Q: What does LDA give for a (0001)-cut slab of ZnMg₄Ca₂ (roughly 15 angstroms thick, using the ordered phase's crystallographic axes)?
A: The N(E) within ~0.2 eV of E_F is 0.739 states/eV per atom.